crystal, symmetry, case, method, remark, result
Ga₂Zn₂Mn₃, No. 12, "(1 0 0) surface, film 4.5 angstroms in thickness", PBEsol+DMFT, -, maximum long-time d-shell magnetic moment in the paramagnetic phase 3.068 μB; maximum instantaneous local moment of a d shell 3.312 μB
NiPd₃, No. 139, "(1 0 0) surface, film 5.7 angstroms in thickness", HSE03, "doubtful: the cells may be in different spin or electronic states, so their differences needn't come from the stated change", electronic density of states near the Fermi level (within about 0.2 eV) 0.397 states/eV per atom; spin polarization near E_F -41.62 %; max. atomic spin moment m_s 1.536 μB
HgCd₃S₂Se₂, No. 160, -, HSE12, -, effective mass of electrons 0.12 m_e
ScCuIn, P-62m, "(10-10) surface, 12.7 Å film", LDA, -, work function 3.55 eV
Al₃RhSc₃Si₂, No. 189, "(101̄0) surface, film 22.8 angstroms in thickness", HSE06, doubtful: it includes the strain energy of another functional's geometry, specific surface energy 1.56 J m⁻²
MnAl3, P42/mnm, -, r2SCAN, -, electronic density of states near the Fermi level (within about 0.4 eV) 0.198 states/eV per atom; spin polarization near E_F 35.31 %; max. atomic spin moment m_s 1.146 μB
Ta5WMo6, Immm, "(001) surface, 13.5 Å film", HSE06, -, electronic density of states near the Fermi level (within about 0.2 eV) 0.662 states/eV per atom
ReWS₂Se₂, No. 8, -, rev-vdW-DF2, -, atomic volume 19.2 Å³/atom
Bi2S2Se, -, sheet, HISS, -, ionization potential (IP) 7.20 eV
Cd₂MgSSe₂, No. 44, "substitutional bismuth impurity at the selenium site, substituted fraction x = 1/10", PBEsol, -, net spin magnetic moment per cell 1 μB; max. atomic spin moment m_s 0.248 μB
AlGa₂NAs₂, No. 8, "(0 1 0) surface, film 7.5 angstroms in thickness", vdW-DF, -, ionization potential (IP) 5.23 eV
AgSrSbSe₃, No. 11, -, PBEsol, doubtful, ε_s 45.7
ZnAu₂Hf, No. 225, "(1 1 0) surface, film 9.2 angstroms in thickness", WC, -, work function 4.63 eV
TaNbCo3Cu, R3m, "Ti substituting for Ta, 1 in 4", r2SCAN, -, electronic density of states near the Fermi level (within about 0.4 eV) 1.245 states/eV per atom
CoZrSi, No. 129, "(1 0 0) surface, film 9.3 angstroms in thickness", r2SCAN, -, specific surface energy 2.44 J m⁻²
Eu2CN2Cl2, C2/m, "(100) surface, 4.7 Å film", r2SCAN, -, conduction band minimum below the vacuum level 1.66 eV